DFT results

1. H/InN(0001), with the reaction site excluded from the H coverage, reaction Ga(CH3)3(g) + NH2* → NH(Ga(CH3)2)* + CH4(g) (exchange with a surface group; the two bonds swap partners) at a surface In atom, H on three top atoms in four, a neighbouring In bears H, 1.30 nm² cell: HSE06-D3(BJ)//r2SCAN+rVV10 (remark: not checked against measurements; other bonds change too; the surface rearranged as it relaxed) barrier height with respect to the start of the path 2.13 eV, apparent barrier referenced to separated reactants 0.38 eV, barrier for the back reaction of the adsorbed products 1.37 eV
2. hydroxylated α-cristobalite SiO$_{2}$(101) (single silanols, 4.9 OH/nm²), reaction O-Sn(iPr)(NMe2)2* + NH3 → O-Sn(iPr)(NH2)(NMe2)* + HNMe2 (co-reactant's ligand exchange; following O-H* + Sn(iPr)(NMe2)3 → O-Sn(iPr)(NMe2)2* + HNMe2; the grafted Sn is bonded to one O of the surface), 1.63 nm² cell: r2SCAN+rVV10 (remark: this method missed its lab check on barriers; a higher saddle may lie on the way; a lower path may exist; the saddle covers only part of the step) energy barrier relative to the adsorbed reactants 0.48 eV, E(TS) − E(separated reactants) -0.19 eV, transition-state energy relative to the adsorbed products 0.12 eV, overall energy barrier including desorption (largest rise from any state to a subsequent one) 0.88 eV